First-principles data

the cleavage of the Ga–Sb bond by H3PO4 in water for the GaCl2(H2O)-SbH2 cluster model of GaSb (reactants plus 3 explicit H2O, etchant conc. 1 M, direct non-adduct route) was studied in ωB97M-V/SMD//B3LYP-D4 (remark: this method missed its lab check; a lower path may exist; the metal has fewer neighbors than in many solids, so may react far more easily than its film; the metal may hold too few waters; ωB97M-V's barriers on metals are below measured ones), where its activation free energy at 25 °C (largest rise from the reactants or any earlier minimum, on or off the pathway) equals 120.8 kJ mol⁻¹ and its per-bond log10 TST rate (rate in s⁻¹) for 1 M etchant at T = 25 °C equals -8.4. Within B2GP-PLYP-D3(BJ)//ωB97X-D3(BJ), the gas-phase ion-pair formation e⁻ + Mg(NH2)(NEtMe) → Mg(NEtMe)⁺ (rearranged) + NH2⁻ + e⁻ (remark: not checked against measurements) is found to have a thermochemical threshold at 0 K of 9.55 eV. Within DLPNO-CCSD(T)/CBS//B3LYP-D4 plus ωB97M-V/SMD solvation, the cleavage of the Ga–P bond by HCl in water for the Ga(OH)2(H2O)-PH2 cluster model of GaP (with 3 extra waters treated explicitly, 1 mol L⁻¹ preassembled etchant, metal first coordinates the incoming group) (remark: this method missed its lab check; includes the metal's uptake of water; the metal may hold too few waters) is found to have a ΔG(separated reactants → reactant complex) at 25 °C of -27.0 kJ mol⁻¹, a G_rel of the 1st intermediate (intact bond, new metal-bound group other than H2O, T = 25 °C, referenced to separated reactants) of -56.2 kJ mol⁻¹, a ΔG(separated reactants → TS2) at 25 °C with 3 H transfers in TS2 of 18.2 kJ mol⁻¹, a G(INT2) − G(separated reactants) at 25 °C (bond intact, new non-aqua ligand on the metal) of -29.6 kJ mol⁻¹ and a relative Gibbs energy of the post-reaction complex (25 °C, separated reactants as zero) of -38.9 kJ mol⁻¹. adsorbed HBr on hydroxylated anatase-TiO2(001), 4.7 terminal OH/nm² (molecular adsorbate, areal density 0.78 nm⁻²) was studied in r2SCAN+rVV10 (remark: the real surface's reconstruction is left out; at best metastable, as a reacted form is lower in r2SCAN+rVV10), where its length of the shortest Br-H···O H-bond, measured from the adsorbate H atom to the acceptor equals 1.68 Å and its maximum adsorption-induced Br–H bond length change equals 0.054 Å. cation-deficient wurtzite Zn0.67Mg0.33O with 2.08% of cation sites vacant to compensate Al on 4.17% of cation sites (stress-free, Zn29Mg16Al2O48 SQS supercell, one configuration, monodomain) was studied in r²SCAN (remark: not checked against measurements), where its stiffness coefficient C11 equals 200 GPa, its stiffness coefficient C12 equals 113 GPa, its stiffness coefficient C13 equals 99 GPa, its stiffness coefficient C33 equals 183 GPa and its stiffness coefficient C44 equals 43 GPa. A Zn atom (bonded to 4 O; to 5 O without the defect; 2.18 Å from the defect) at an O vacancy (charge +2; the missing O was bonded to 1 In, 1 Ga and 2 Zn; nearest metals Zn at 2.1 Å, Zn at 2.2 Å, Ga at 2.2 Å, In at 2.3 Å and Ga at 2.9 Å) in amorphous InGaZnO4 (cooled at 3 K/ps) was studied in HSE06 on r2SCAN geometries (remark: such values missed their lab check; a learned potential made the glass), where its ⁶⁷Zn C_Q equals -22.3 MHz. Within r2SCAN-D4//ωB97X-D3(BJ), the gas-phase dissociative electron attachment e⁻ + GeH2(NMe3) → GeH2⁻ + NMe3 (remark: not checked against measurements) is found to have a thermochemical threshold at 0 K of -0.01 eV. one Zn-for-Si substitution 4.2 Å deep in TaSi2(10-12) with Si termination was studied in rev-vdW-DF2, where its vertical position of Zn above the clean surface's outermost atoms equals -4.11 Å, its Zn displacement from the ideal lattice site equals 0.07 Å, its minimum Zn–Si interatomic distance equals 2.54 Å, its minimum Zn–Ta interatomic distance equals 2.67 Å, its Bader charge of the zinc atom equals -0.14 e and its maximum host-atom displacement equals 0.13 Å. Ru(EtCp)2 adsorbed on Ru(0001) was studied in detailed balance with unit sticking on r2SCAN+rVV10//rev-vdW-DF2 (remark: the same calculation in rev-vdW-DF2 missed its lab check on binding energies), where its log10(k_des/s⁻¹) at 200 °C equals -1.9, its log10(k_des/s⁻¹) at 300 °C equals 1.5 and its log10(k_des/s⁻¹) at 400 °C equals 3.8. Ti(N(CH3)2)2 adsorbed on Si-terminated C54-TiSi2(111) was studied in r2SCAN+rVV10//rev-vdW-DF2 (remark: the same calculation in rev-vdW-DF2 missed its lab check), where its formation energy relative to Ti(s), CH4(g), NH3(g) and H2(g) equals 1.65 eV. An O atom (neighbours Ga at 1.80 Å (which has 4 O), Ga at 1.96 Å (5 O), In at 2.05 Å (7 O)) in amorphous In-Ga-O with In:Ga = 1:1 (defect-free, melt-quenched sample 1, broadened by 1 eV, energy scale aligned to the experimental peak of ZnO) was studied in r2SCAN with a full core hole (remark: such values missed their lab check; a learned potential made the glass), where its O K-edge absorption onset at a cross section of 0.25 Mb equals 532.38 eV, its centre of gravity of the oxygen K-edge X-ray absorption spectrum over 528–548 eV equals 539.12 eV, its O K-edge XAS peak position (1st of 3 peaks) equals 533.8 eV, its energy of the 2nd of 3 maxima in the oxygen K-edge X-ray absorption spectrum equals 536.9 eV and its O K-edge absorption peak energy (3rd of 3 peaks) equals 540.8 eV. Within ωB97M-V/C-PCM//B3LYP-D4, HF/H3PO4-induced Si–O scission in Si(OSiH3)3-OH (a cluster mimicking SiO2) in aqueous medium (3 additional explicit water molecules, 1 M preassociated etchant, associative pathway) (remark: this method missed its lab check; the change with temperature is unreliable) is found to have a log₁₀(k_TST/s⁻¹) per bond (80 °C, [preassociated etchant] = 1 M) of 1.6 and a log₁₀(k_TST/s⁻¹) per bond (160 °C, [preassociated etchant] = 1 M) of 1.6. The Si recoil in Si [Fd-3m] (primary knock-on atom with 4 bonds to Si, given 14.3 eV of kinetic energy along [0.84 -0.49 -1], 15° from head-on with a bonded neighbor, aimed 0.6 Å wide of the Si atom 2.3 Å ahead, one 144-atom simulation at 0 K) was studied in r2SCAN molecular dynamics, where its PKA kinetic energy at t = 36.8 fs equals 0.92 eV, its PKA kinetic energy at t = 56.94 fs equals 0.20 eV and its PKA kinetic energy at t = 84.88 fs equals 0.04 eV. the Ruddlesden–Popper (RP) compound Sr4Ti3O10 ((001) film at -0.5% biaxial strain, space group Cmce) was studied in r2SCAN+rVV10 (remark: not checked against measurements), where its VBM O fraction equals 0.98 and its relative contribution of Ti orbitals to the CB edge equals 0.95. Al(CH3)2ClF adsorbed on the (110) facet of Al3Ti with Al as the terminating layer was studied in rev-vdW-DF2 (remark: this method missed its lab check), where its energy of formation from Al(s), CH4(g), HCl(g), HF(g) and H2(g) equals -2.98 eV. the SiH2N(CH3)2···OH complex in the exit channel of the gas-phase abstraction reaction between SiH3N(CH3)2 and atomic oxygen (spin triplet) was studied in PBE0-D3(BJ)//ωB97X-D3(BJ) (remark: not checked against measurements), where its enthalpy relative to the separated reactants at 298 K equals -88.5 kJ mol⁻¹. Within HSE06, Vac_Sn-Vac_O in rutile SnO2 [P42/mnm] (charge -1, spin 1/2, about C1 symmetry, nucleus: O with 3 Sn at 2.07 to 2.08 Å, 2.63 Å from the atom with the most spin) is found to have a net p-electron spin within the atom's projector augmented-wave sphere of 0.053 electrons. the gas-phase dissociative electron attachment e⁻ + C6H5Br → Ph + Br⁻ (parent molecule: bromobenzene) was studied in B2GP-PLYP-D3(BJ)//ωB97X-D3(BJ) (remark: not checked against measurements), where its thermochemical threshold at 0 K equals 0.26 eV. Within r²SCAN, an O atom (bonded to 2 In and 1 Ga; 3.15 Å from the defect) at an O vacancy (charge 0; the missing O was bonded to 2 In and 1 Ga; nearest metals Ga at 1.6 Å, In at 2.0 Å, In at 2.2 Å, Ga at 3.0 Å and In at 3.5 Å) in amorphous In-Ga-O with In:Ga = 3:1 (remark: such values missed their lab check; a learned potential made the glass; the sign means little, as η is near 1) is found to have a ¹⁷O quadrupole coupling constant (C_Q) of 4.58 MHz and a quadrupolar asymmetry parameter ηQ of 0.95. Within r²SCAN, an O atom (bonded to 1 Ga and 2 Zn; 2.62 Å from the defect) at an O vacancy holding one H (charge -1; as H on metal; the missing O was bonded to 1 Ga and 3 Zn; nearest metals Zn at 1.4 Å, Zn at 1.4 Å, Zn at 1.6 Å, Zn at 3.4 Å and Zn at 3.4 Å) in amorphous 1:3:6 indium-gallium-zinc oxide (remark: not checked against measurements; a learned potential made the glass; metals trap two of the electrons, and in HSE06 such forms are almost never as stable as charge +1; without the cell's charged background, about 0.2 eV higher per unit of positive charge; with the core hole its sign may differ) is found to have an O 1s XPS binding energy shift (initial-state approximation) referenced to the mean of all O sites in the defect-free film of -0.25 eV and a ΔEB(O 1s, initial state) with respect to the same site in the defect-free cell of -0.17 eV. one Rh atom on unsupported monolayer 1H-MoS2 with a 21.8° tilt boundary of pentagon-heptagon pairs, S-S bonded was studied in rev-vdW-DF2 on r2SCAN+rVV10 geometries (remark: the same calculation in r2SCAN+rVV10 missed its lab check), where its E_bind at the most favourable binding site, free-atom reference, positive when bound equals 6.74 eV, its ETS (through-sheet penetration, free atom = 0) equals -4.98 eV, its energy at the most stable site relative to an adatom on the pristine sheet equals -3.45 eV and its energy of the penetration transition state referenced to the adatom on the pristine sheet equals -1.69 eV. Within r²SCAN, the Σ13(510)[001] STGB in bcc Ta (remark: this method missed its lab check) is found to have a γGB of 1.392 J/m^2 and a grain boundary excess volume per unit area of 0.18 Å. Within r2SCAN-D4//ωB97X-D3(BJ), the gas-phase dissociation BF3(OMe2) → BF3 + Me2O (remark: not checked against measurements) is found to have a dissociation energy at 0 K of 0.61 eV. Within r2SCAN+rVV10//rev-vdW-DF2, the decomposition of chemisorbed or physisorbed SiF3CH3 to surface-bound SiF2CH3 and F on Ni/Si-terminated NiSi(111) (remark: the same calculation in rev-vdW-DF2 missed its lab check) is found to have a forward activation barrier from the adsorbed reactant of 0.78 eV and an Ea,app (from the gas-phase reactant) of 0.43 eV.